Computed values

When a Si₀.₀₆₂₅Ge₀.₉₃₇₅/Si₀.₅₆₂₅Ge₀.₄₃₇₅ heterostructure, (001) orientation, at the in-plane lattice constant of Si₀.₀₆₂₅Ge₀.₉₃₇₅ is calculated with HSE06 + SOC, the electron barrier from the first layer into the second is -0.396 eV, the hole barrier from the first layer into the second is 0.288 eV, the theoretical first layer's gap is 0.783 eV and the theoretical second layer's gap is 0.675 eV.
When crystalline Hf3YC4 on amorphous Al2O3 with 7 O/nm² between them is calculated with DFT (r2SCAN) (remark: a learned potential made the glass), the work function of the parted electrode is 4.454 eV.
We ran r2SCAN with hybrid band edges on the interface between amorphous SiO₁.₄₅N₀.₃₆ and InGaSb₂ (remark: a learned potential made the glass; this method failed its lab check) and found that its electron barrier is 3.943 eV and its hole barrier is 3.332 eV.
We ran r2SCAN+rVV10 on TaSb₂(20-1) grown on Ba₂ZrS₄(001) and found that its shortest distance across is 2.49 Å and its interface dipole is 1.38 eV.
We ran r2SCAN+rVV10 on FeAs₂(101) grown on NiO(100) and found that its shortest distance across is 2.01 Å and its interface dipole is 0.99 eV.
When the ZrRu/ZnSe(001) interface is calculated with r2SCAN with HSE06 band edges (remark: this method failed its lab check), the electron barrier is 0.66 eV and the hole barrier is 1.63 eV.
We ran r2SCAN with hybrid band edges on the interface between amorphous Hf₀.₇Ga₀.₃O₁.₅₉N₀.₁₈ and GaN (remark: a learned potential made the glass) and found that its hole barrier is 0.417 eV.
When YGa2 on GaN(000-1) is calculated with DFT (r2SCAN), the interface energy is 1.07 J/m².
We ran r2SCAN+rVV10 on YOF(0001) grown on Ta₂O₅(110) and found that its work of separation is 0.82 J/m², its shortest distance across is 2.10 Å and its interface dipole is -0.40 eV.
We ran r2SCAN+rVV10 on Au(001) on MgF2(100) (rutile structure) (remark: this method failed a lab check: a work of adhesion's change between two substrates) and found that its work of separation is 0.32 J/m², its work of adhesion (at most twice the metal's surface energy) is 0.32 J/m² and its contact angle is 141 degrees.
When monoclinic HfO₂(10-1) covered by NiAl(110) is calculated with r2SCAN+rVV10 with HSE06 band edges (remark: this method failed a lab check: a barrier's change between two metals on one substrate), the electron barrier is 1.80 eV and the hole barrier is 3.86 eV.
When LaNi₂(110) grown on rhombohedral BaTiO₃(11-20) is calculated with r2SCAN+rVV10 (remark: this method failed a lab check: work of separation), the work of separation is 1.62 J/m².
We ran r2SCAN+rVV10 on C2/m TaSb2(20-1) on P42/nmc HfO2(001) and found that its shortest distance across is 2.20 Å and its interface dipole is 0.40 eV.
When Cd(0001) grown on ferroelectric orthorhombic HfO₂(100) is calculated with r2SCAN+rVV10, the shortest distance across is 2.47 Å and the interface dipole is 0.03 eV.
When I4/mmm In(101) on C2/m NiPS3(001) is calculated with r2SCAN+rVV10, the shortest distance across is 3.28 Å and the interface dipole is -0.80 eV.
We ran r2SCAN+rVV10 with HSE06 band edges on AlAs(110)/InGaP₂(112) [zincblende (110)], coincidence cell 4 (remark: this method missed its lab check) and found that its valence offset (film less substrate) is -0.19 eV and its conduction offset (film less substrate) is 0.01 eV.
When Cmcm ZrSi2(010) on R-3m BaGeF6(10-10) is calculated with r2SCAN+rVV10 with HSE06 band edges (remark: this method failed a lab check: a barrier's change between two metals on one substrate), the electron barrier is 1.17 eV and the hole barrier is 7.39 eV.
We ran r2SCAN with HSE06 band edges on the Zr₂Rh/InGaP₂(001) interface (remark: this method failed its lab check) and found that its electron barrier is 0.72 eV and its hole barrier is 1.02 eV.
We ran r2SCAN+rVV10 with HSE06 band edges on Fddd Ag2SO4(001) on P42/ncm AuBr(001) and found that its valence offset (film less substrate) is -0.81 eV and its conduction offset (film less substrate) is -0.15 eV.
We ran DFT (r2SCAN) on the WSi₂/Si(110) interface, with Se segregation and found that its interface energy is 1.58 J/m².
When AlGaAs₂(100) [zincblende (110)]/Ga₂AsP(100) [zincblende (110)] is calculated with hybrid DFT (HSE06) (remark: not checked against measurements), the valence offset (film less substrate) is 0.00 eV and the conduction offset (film less substrate) is 0.00 eV.
We ran r2SCAN+rVV10 with HSE06 band edges on Te(10-10) covered by Ti₂O(0001) (remark: this method failed a lab check: a barrier's change between two metals on one substrate) and found that its electron barrier is 0.35 eV and its hole barrier is 0.06 eV.
We ran r2SCAN+rVV10 with HSE06 band edges on a Mo₀.₂₅W₀.₇₅Se₂/WSSe heterobilayer and found that its electron barrier from the lower sheet into the upper is -0.265 eV.
When the ErZn₁₂/6H-SiC(0001) interface is calculated with r2SCAN with HSE06 band edges (remark: this method failed its lab check; 4f levels left out), the electron barrier is 1.21 eV and the hole barrier is 1.70 eV.
When Se in place of Si at the interface of PtSi(001) on Si(001) (0.84×10¹⁴ per cm²) is calculated with DFT (r2SCAN) (remark: an idealized interface; this method failed its lab check), the energy relative to the main interface site (in place of Si, in the interior of PtSi) is 2.55 eV.
When Al in place of Ge or Si at the interface of C49-TiSi2(010) on Si0.5Ge0.5(001) (0.81×10¹⁴ per cm²) is calculated with DFT (r2SCAN) (remark: a nearly equal site gives another shift; the Fermi level reaches a band edge; an idealized interface; this method failed its lab check), the shift of the electron barrier (doped less clean) is 0.12 eV.
When Cu₂MgSiS₄(010) grown on monoclinic BiVO₄(110) is calculated with r2SCAN+rVV10, the work of separation is 0.39 J/m², the shortest distance across is 1.99 Å and the interface dipole is 0.60 eV.
We ran dielectric-dependent PBE0 on the interface between amorphous Hf₀.₆Nb₀.₄O₂.₂ and 4H-SiC (remark: a learned potential made the glass) and found that its theoretical insulator gap is 5.515 eV.
We ran r2SCAN+rVV10 with HSE06 band edges on Ca₂Ga₂O₅(010) covered by ZrB₁₂(110) (remark: this method failed a lab check: a barrier's change between two metals on one substrate) and found that its electron barrier is 0.46 eV and its hole barrier is 3.54 eV.
We ran r2SCAN with HSE06 band edges on TiRu on SiGe(001) (remark: this method failed its lab check) and found that its electron barrier is 0.48 eV and its hole barrier is 0.55 eV.
We ran r2SCAN+rVV10 with HSE06 band edges on trigonal SiO₂(10-10) covered by NbSe₂(0001) (remark: this method failed a lab check: a barrier's change between two metals on one substrate) and found that its electron barrier is 3.24 eV and its hole barrier is 4.62 eV.
We ran r2SCAN+rVV10 on LaZn(111) grown on HfS₂(0001) (remark: this method failed a lab check: work of separation) and found that its work of separation is 1.52 J/m².